DFT results

Within DFT-r2SCAN, tetragonal CoRh<sub>2</sub>Ga<sub>3</sub> [P4/mmm] is found to have a ρλ product along the least favorable axis of 19.7 ×10⁻¹⁶ Ω m². Within DFT-r2SCAN, AuRhO2 [P63/mmc] is found to have a shortest Rh–O bond length of 2.05 Å and a shortest Au–O bond length of 2.06 Å. Within r²SCAN+rVV10, triclinic C<sub>26</sub>H<sub>32</sub>N<sub>10</sub>NiS<sub>2</sub> [P-1] is found to have an energy above hull (E<sub>hull</sub>) of 226 meV atom⁻¹, a cohesive energy per atom of 4.72 eV atom⁻¹ and a calculated density of 1.44 g/cc. triclinic C<sub>9</sub>H<sub>8</sub>Cl<sub>3</sub>NO<sub>2</sub> [P-1] was studied in r²SCAN with spin–orbit coupling, where its hole-band spin splitting equals 0.00 meV, its valence-band spin-splitting coefficient α equals 0.00 eV Å, its conduction-band spin splitting equals 0.00 meV and its k-linear conduction-band spin-splitting coefficient equals 0.00 eV Å. Within DFT-r2SCAN, orthorhombic SrAu<sub>2</sub>Al<sub>5</sub> [Immm] is found to have a ρλ product along the least favorable axis of 23.7 ×10⁻¹⁶ Ω m². Within DFT-r2SCAN, hexagonal YCuAu [P-6m2] is found to have an imaginary dielectric function ε<sub>2</sub> (interband only) at 0.5 eV of 73, an imaginary dielectric function ε<sub>2</sub> (interband only) at 0.75 eV of 59, an imaginary dielectric function ε<sub>2</sub> (interband only) at 1 eV of 40, an imaginary dielectric function ε<sub>2</sub> (interband only) at 1.25 eV of 25, an imaginary dielectric function ε<sub>2</sub> (interband only) at 1.5 eV of 18 and an imaginary dielectric function ε<sub>2</sub> (interband only) at 2 eV of 8.2. Within DFT-r2SCAN, Hf2Ni2Ir [P4/mbm] is found to have a bare plasma frequency ω<sub>pl</sub> of 3.75 eV, an rms electron group velocity at E<sub>F</sub> of 3.10 ×10⁵ m/s, a ρ<sub>0λ</sub> product of 11.8 ×10⁻¹⁶ Ω m², a minimum plasma frequency of 3.52 eV, a maximum plasma frequency of 4.18 eV and a product of bulk resistivity and mean free path (ρ<sub>0λ</sub>) along the optimal axis of 10.9 ×10⁻¹⁶ Ω m². Within DFT-HSE06, triclinic Y<sub>7</sub>C<sub>2</sub>NI<sub>12</sub> [P-1] is found to have a calculated E<sub>g</sub> of 1.68 eV. Within DFT-r2SCAN, Ti2Bi [Cmcm] is found to have a bare plasma frequency ω<sub>pl</sub> of 2.21 eV, an rms electron group velocity at E<sub>F</sub> of 2.15 ×10⁵ m/s, a ρ<sub>0λ</sub> product of 23.3 ×10⁻¹⁶ Ω m², a minimum plasma frequency of 2.00 eV, a maximum plasma frequency of 2.45 eV and a product of bulk resistivity and mean free path (ρ<sub>0λ</sub>) along the optimal axis of 17.9 ×10⁻¹⁶ Ω m². Within DFT-r2SCAN, Ca2Ir3AlSi4 [P-4m2] is found to have a principal EFG component V<sub>zz</sub> at the Ca site of 1.61 ×10²¹ V/m², a η of the EFG at Ca of 0.07, an absolute value of eQV_zz/h at the calcium nucleus of 1.59 MHz, a highest nuclear quadrupole resonance frequency of calcium of 0.340 MHz, a principal EFG component V<sub>zz</sub> at the Al site of -0.42 ×10²¹ V/m² and a η of the EFG at Al of 0.00. tetragonal FeCoPt<sub>2</sub> [I4/mmm] was studied in DFT-r2SCAN, where its reflectivity for light of wavelength 450 nm equals 64 %, its reflectivity for light of wavelength 550 nm equals 63 %, its reflectivity for light of wavelength 633 nm equals 60 % and its reflectivity for light of wavelength 650 nm equals 60 %. Within DFT-r2SCAN, trigonal Sc<sub>3</sub>AsS<sub>2</sub> [P-3m1] is found to have a bare plasma frequency ω<sub>pl</sub> of 4.92 eV, an rms electron group velocity at E<sub>F</sub> of 6.11 ×10⁵ m/s, a ρ<sub>0λ</sub> product of 13.2 ×10⁻¹⁶ Ω m², a minimum plasma frequency of 4.60 eV, a maximum plasma frequency of 5.07 eV and a product of bulk resistivity and mean free path (ρ<sub>0λ</sub>) along the optimal axis of 12.4 ×10⁻¹⁶ Ω m². triclinic NaTbSi<sub>2</sub>O<sub>6</sub> [P-1] was studied in DFT-r2SCAN, where its E<sub>f</sub> equals -3.16 eV atom⁻¹. Sr9In3O2 [P-3m1] was studied in DFT-r2SCAN, where its logarithmic volume derivative of the magnetic moment equals 0.31 and its bulk modulus under hydrostatic loading equals 32.3 GPa. monoclinic Ni<sub>2</sub>Pt<sub>6</sub>Ge [C2/m] was studied in DFT-r2SCAN, where its density of states at the Fermi level with spin-orbit coupling equals 0.73 per eV per atom. Within r²SCAN+rVV10, monoclinic C<sub>14</sub>H<sub>16</sub>N<sub>2</sub>O<sub>3</sub>S [Pc] is found to have an electron DOS mass m<sub>de</sub> of 8.0 m_0, a conduction band effective density of states N<sub>c</sub> at 300 K of 5.6e+20 cm^-3, an energy offset of the second conduction band from the first of 0.00 eV, a hole effective mass m<sub>p</sub>* of 9.5 m_0, a m<sub>dh</sub>* of 8.4 m_0 and a N<sub>V</sub> (300 K) of 6.1e+20 cm^-3.